DFT results

formula & symmetry & case & method & remark & result \\
\hline
ordered CsBr$_{0.5}$I$_{0.5}$ & P4/mmm, No. 123 & - & DFT (PBE) & doubtful & hole mass (harmonic mean over directions) 1.269 m_e \\
Ta$_2$Fe$_2$BiSb & P$\bar{4}$m2, No. 115 & - & rSCAN & - & hole mass (harmonic mean over directions) 0.975 m_e; energy of mixing from TaFeSb and TaFeBi in the F-43m structure 5.629 meV/atom \\
In$_3$Ga$_3$AsP$_5$ & Cm, No. 8 & - & DFT (PBE) & - & hole mass (harmonic mean over directions) 0.144 m_e \\
Sb$_2$NbVO$_{10}$ & Pm, No. 6 & - & DFT (PBEsol) & doubtful & hole mass (harmonic mean over directions) 7.532 m_e \\
InGa$_2$AlO$_6$ & R3, No. 146 & - & PW91 & doubtful & hole mass (harmonic mean over directions) 1.640 m_e \\
Ga4AlP2As3 & R3m & - & r2SCAN meta-GGA & - & hole mass (harmonic mean over directions) 0.200 m_e \\
ZnCdAl$_4$O$_8$ & F$\bar{4}$3m, No. 216 & - & DFT (PBE) & - & hole mass (harmonic mean over directions) 0.882 m_e; shear modulus (Hill average) 78.98 GPa; Young's modulus (Hill average) 206.7 GPa; highest zone-centre vibration of the computed cell 796.9 cm⁻¹; energy of mixing from ZnAl2O4 and CdAl2O4 in the Fd-3m structure 15.74 meV/atom; Poisson's ratio (Hill average) 0.309 \\
SnSSe & P3m1 & - & r2SCAN+D3(BJ) & - & hole mass (harmonic mean over directions) 0.737 m_e \\
V$_2$MoO$_8$ & Cm, No. 8 & two-dimensional structure, 1-layer slab & rVV10 & - & hole mass (harmonic mean over directions) 6.596 m_e \\
AlB$_3$N$_2$P$_2$ & Imm2, No. 44 & - & GFN1-xTB (tight binding) & doubtful & hole mass (harmonic mean over directions) 0.814 m_e \\
WMoS$_2$Se$_2$ & Cm, No. 8 & two-dimensional structure, 2-layer stack & PBE+D3(BJ) & - & hole mass (harmonic mean over directions) 1.175 m_e \\
Cd2As3P & C2 & - & r2SCAN meta-GGA & doubtful & hole mass (harmonic mean over directions) 0.219 m_e \\
GeHf$_2$O$_6$ & C222, No. 21 & - & DFT (PBEsol) & doubtful & hole mass (harmonic mean over directions) 2.801 m_e \\
MoSeS & C2/m, No. 12 & - & DFT-LDA & - & hole mass (harmonic mean over directions) 0.795 m_e \\
Li6AsPO8 & Pm & - & DFT (PBE) & doubtful & hole mass (harmonic mean over directions) 3.707 m_e \\
Li2GaAlO4 & C2/m & - & DFT (PBE) & doubtful & hole mass (harmonic mean over directions) 1.181 m_e \\